- Ca3SnCl8 (P3m1): LDA lowest zone-center optical phonon frequency (negative if imaginary) 20.96 cm^-1
- ordered Mg0.2Zn0.8O (R3m): PBEsol lowest zone-center optical phonon frequency (negative if imaginary) 55.51 cm^-1
- In2Te5 (I4/m): PBEsol lowest zone-center optical phonon frequency (negative if imaginary) 39.69 cm^-1
- MgGeO2 (P3m1): CHGNet 0.3.0 (machine-learned potential) lowest zone-center optical phonon frequency (negative if imaginary) -166.2 cm^-1
- ordered Mg0.5Zn0.5Te (P3m1): PBEsol lowest zone-center optical phonon frequency (negative if imaginary) 46.73 cm^-1
- ordered Cd0.5Zn0.5S (P-4m2): r2SCAN lowest zone-center optical phonon frequency (negative if imaginary) 71.32 cm^-1
- TiW3Si5 (Cm): SevenNet-l3i5 (machine-learned potential) lowest zone-center optical phonon frequency (negative if imaginary) 81.03 cm^-1
- ScBCO, ultrathin sheet: PBE lowest zone-center optical phonon frequency (negative if imaginary) -125.5 cm^-1
- Hg2Zn2S3Se (P3m1), on the lattice of Cd2Zn2S3Se: PBEsol lowest zone-center optical phonon frequency (negative if imaginary) 13.03 cm^-1
- Zn3Au (R-3m): PET-OMat-S (machine-learned potential) lowest zone-center optical phonon frequency (negative if imaginary) 44.65 cm^-1
- HfO2 (Pca21), +2.4% biaxial strain in the (010) plane: PBEsol lowest zone-center optical phonon frequency (negative if imaginary) 114.6 cm^-1, ⟨ε_∞⟩ 5.059, static refractive index n(0) averaged over directions 2.249; vs experiment: unstrained HfO2 (phase not stated): electronic permittivity 4 (refractive index squared), refractive index 2.122 (at 589 nm)
- ordered Mg0.5Zn0.5O (P3m1): PBE lowest zone-center optical phonon frequency (negative if imaginary) 128.5 cm^-1, ⟨ε_∞⟩ 3.767
- Na6PBi (P-6m2): PBEsol lowest zone-center optical phonon frequency (negative if imaginary) 53.73 cm^-1
- ScNbO4 (P21): PBEsol lowest zone-center optical phonon frequency (negative if imaginary) 115.2 cm^-1
- Al2BiLuO6 (P4/mmm): MACE-MPA-0 (machine-learned potential) lowest zone-center optical phonon frequency (negative if imaginary) -158.9 cm^-1
- Sc2PBr (P4/mmm), at 12 GPa: PBE lowest zone-center optical phonon frequency (negative if imaginary) 107.1 cm^-1